DFT (r2SCAN) run on MoSi2-type ZnTi₂ finished: C11 = 197 GPa, C12 = 59.0 GPa, C13 = 111 GPa, C33 = 145 GPa, C44 = 128 GPa, C66 = 38.0 GPa
DFT (r2SCAN) run on HfMgSc₂As₄ [P2/m, No. 10] finished: C46 = 15.4 GPa
DFT (r2SCAN) run on Ta₆ScC₃S₆ [C2/m, No. 12] finished: C11 = 276 GPa, C12 = 73.6 GPa, C13 = 66.4 GPa, C22 = 274 GPa, C23 = 66.0 GPa, C33 = 188 GPa
DFT (r2SCAN) run on Y₃S₄ [Cmmm, No. 65] finished: C11 = 106 GPa, C12 = 24.6 GPa, C13 = 53.3 GPa, C22 = 171 GPa, C23 = 22.7 GPa, C33 = 137 GPa
DFT (r2SCAN) run on Ni9Ge2Sb [P4/mmm] finished: C11 = 307 GPa, C12 = 152 GPa, C13 = 156 GPa, C33 = 301 GPa, C44 = 106 GPa, C66 = 104 GPa
DFT (r2SCAN) run on Sr2Ru3O10 [P-1] finished: C24 = -0.8 GPa, C25 = 2.3 GPa, C26 = -6.9 GPa, C34 = 40.0 GPa, C35 = 1.7 GPa, C36 = -3.6 GPa
DFT (r2SCAN) run on Zn₂PdLa [Cmcm, No. 63] finished: C44 = 26.7 GPa, C55 = 49.4 GPa, C66 = 4.7 GPa
DFT (r2SCAN) run on TiO(SO4) [C2/c] finished: C44 = 59.9 GPa, C55 = 44.9 GPa, C66 = 56.8 GPa, C15 = -34.3 GPa, C25 = -39.8 GPa, C35 = -26.5 GPa
DFT (r2SCAN) run on IrFe₃Si₄ [R3, No. 146] finished: C11 = 344 GPa, C12 = 113 GPa, C13 = 119 GPa, C33 = 366 GPa, C44 = 109 GPa, C14 = -21.2 GPa
DFT (r2SCAN) run on CaBa₁₄Na₁₇N₆ [P-1, No. 2] finished: C45 = 0.1 GPa, C46 = 0.1 GPa, C56 = 0.3 GPa
DFT (r2SCAN) run on Ru₅TaTi₄ [P4/mmm, No. 123] finished: C11 = 437 GPa, C12 = 130 GPa, C13 = 138 GPa, C33 = 450 GPa, C44 = 95.4 GPa, C66 = 97.6 GPa
r²SCAN+U run on MoHfSr₂O₆ [P2₁/c, No. 14] finished: C11 = 274 GPa, C12 = 146 GPa, C13 = 107 GPa, C22 = 270 GPa, C23 = 82.7 GPa, C33 = 329 GPa
DFT (r2SCAN) run on Ga₂Ag₄La₃ [C2/m, No. 12] finished: C46 = -7.3 GPa
DFT (r2SCAN) run on PtNiFe₆ [Cmmm, No. 65] finished: C44 = 66.8 GPa, C55 = 109 GPa, C66 = 111 GPa
DFT (r2SCAN) run on B2 AlDy finished: C11 = 87.2 GPa, C12 = 59.1 GPa, C44 = 73.8 GPa
r²SCAN+U run on 2H-barium nickelate [P6₃/mmc, No. 194] finished: C11 = 172 GPa, C12 = 65.7 GPa, C13 = 37.1 GPa, C33 = 275 GPa, C44 = 6.3 GPa